## transition state for diffusion of H into the Ni-terminated δ-Ni2Si(100) surface, axes b < a < c, the most weakly bound atom of an adsorbed layer of 9.6 H atoms/nm² (5 per cell), with the others left on the surface, between its most stable site on the surface and that up to 2.15 Å deep
rev-vdW-DF2 results
vibrational frequency of H in the fixed host (lower of two modes across the path): 894 cm⁻¹
vibrational frequency of H in the fixed host (higher of two modes across the path): 1830 cm⁻¹